{"compound": "L12 MgAg3", "method": "PBE", "lowest ω_opt(Γ) (< 0 if imaginary) [1/cm]": 96.02}
{"compound": "NbHfSiGe", "space_group": "Pmmm", "system": "pressure: 10 GPa", "method": "AM05", "N(E) within ~0.2 eV of E_F [states/eV per atom]": 0.393}
{"compound": "Cd2SeTe", "space_group": "P3m1", "system": "+2.4% isotropic strain within the (0001) plane", "method": "bond-order (force field)", "volume [Å³/atom]": 32}
{"compound": "Nb3Si", "space_group": "Pm-3n", "system": "lattice fixed to that of Mo3Si", "method": "LDA", "density of states at the Fermi level [states/eV per atom]": 1.075}
{"compound": "NaVSeS", "space_group": "P-6m2", "method": "PET-OMAD-S+D3(BJ) (machine-learned potential)", "remark": "without LO-TO splitting", "highest-frequency Γ mode without LO–TO splitting [1/cm]": 447}
{"compound": "zinc-blende SiGe", "method": "optB88-vdW", "volume [Å³/atom]": 22}
{"compound": "RbAgCl2", "space_group": "P-3m1", "method": "PBE+D3(BJ)", "remark": "doubtful", "harmonic mean of the directional hole effective masses [mₑ]": 1.565}
{"compound": "Pt4Se7Te", "space_group": "Cm", "system": "-1.6% isotropic strain within the (001) plane", "method": "rev-vdW-DF2", "calculated band gap E_g [eV]": 0.0}
{"compound": "Sr3ZrSn2O9", "space_group": "Cmmm", "system": "-2% isotropic strain within the (010) plane", "method": "SCAN", "calculated band gap E_g [eV]": 3.6}
{"compound": "HfZrCN", "space_group": "R3m", "method": "PBEsol", "volume [Å³/atom]": 12}
{"compound": "ZrTaCSi", "space_group": "R3m", "method": "LDA", "remark": "doubtful: it includes the strain energy of another functional's geometry", "ΔH_f [eV atom⁻¹]": -0.6}
{"compound": "WMoN2", "space_group": "P63/mmc", "system": "+1.5% isotropic strain within the (0001) plane", "method": "PBEsol", "N(E) within ~0.2 eV of E_F [states/eV per atom]": 0.361, "E_strain [meV per atom]": 10.05, "average in-plane stress (σ_xx + σ_yy)/2 (tensile > 0) [GPa]": 10.71}